Simulation summary

DFT-PBEsol gives Sn_4 cluster on the clean RuAl(110) surface (lowest flat-lying form) a shortest Sn-Sn distance in the cluster of 3.22 Å, a shortest adsorbate–Ru(surface) distance of 2.60 Å, an overall charge state of the cluster from Bader charge analysis of 0.88 e, a cluster net spin magnetic moment from Hirshfeld analysis of 0.0 μ_B and a binding energy of the cluster to the surface, relative to the free cluster in the same frozen geometry (positive if bound) of 12.54 eV.